{"formula": "Li₂GeMoO₆", "sg": "#146", "xc": "r²SCAN", "calculated minimum vertical gap between the valence and conduction bands [eV]": 2.92}
{"formula": "chalcopyrite AgAlSe₂", "xc": "HSE", "calculated minimum vertical gap between the valence and conduction bands [eV]": 2.34, "measured": "band gap 2.55 eV (chalcopyrite)"}
{"formula": "K₂TiF₆", "sg": "#164", "xc": "HSE", "calculated minimum vertical gap between the valence and conduction bands [eV]": 7.14}
{"formula": "Ca₂AsH", "sg": "#63", "xc": "HSE", "calculated minimum vertical gap between the valence and conduction bands [eV]": 2.04, "density [g/cm³]": 3.05, "ΔE vs. competing phases [meV/atom]": 0}
{"formula": "CsRbLi₆S₄", "sg": "#8", "xc": "HSE", "calculated minimum vertical gap between the valence and conduction bands [eV]": 4.21}
{"formula": "antiferroelectric NaCN", "sg": "Pmmn", "xc": "HSE", "calculated minimum vertical gap between the valence and conduction bands [eV]": 7.10}
{"formula": "LaGaWO₆", "sg": "#149", "xc": "HSE", "calculated minimum vertical gap between the valence and conduction bands [eV]": 4.36}
{"formula": "Li2B4O7", "sg": "I41cd", "xc": "HSE", "calculated minimum vertical gap between the valence and conduction bands [eV]": 7.83, "measured": "optical gap 7.3 eV (absorption edge)"}
{"formula": "Rb₃NbTe₄", "sg": "#114", "xc": "HSE", "calculated minimum vertical gap between the valence and conduction bands [eV]": 1.82, "calculated E_gap with SO coupling [eV]": 1.64}
{"formula": "ordered CuBr₀.₅Cl₀.₅", "sg": "#115", "xc": "HSE", "calculated minimum vertical gap between the valence and conduction bands [eV]": 2.31}
{"formula": "La₃BiO₄F₄", "sg": "#215", "xc": "HSE", "calculated minimum vertical gap between the valence and conduction bands [eV]": 4.89, "calculated E_gap with SO coupling [eV]": 3.57}
{"formula": "InCrS3", "sg": "R3c", "xc": "HSE", "calculated minimum vertical gap between the valence and conduction bands [eV]": 1.89}
{"formula": "Ba2Mn2OSe2F2", "sg": "I4/mmm", "xc": "HSE", "calculated minimum vertical gap between the valence and conduction bands [eV]": 3.15}
{"formula": "SrAl2C2", "sg": "P-3m1", "xc": "HSE", "calculated minimum vertical gap between the valence and conduction bands [eV]": 2.14}
{"formula": "Cs2NaYCl6", "sg": "Fm-3m", "xc": "HSE", "calculated minimum vertical gap between the valence and conduction bands [eV]": 6.51}
{"formula": "švenekite (CaH₄As₂O₈)", "xc": "HSE", "calculated minimum vertical gap between the valence and conduction bands [eV]": 6.15}